Calculated properties

1. tetragonal K5Sr2Bi3 (space group No. 139): r²SCAN+rVV10 electron effective mass m* 0.12 m_e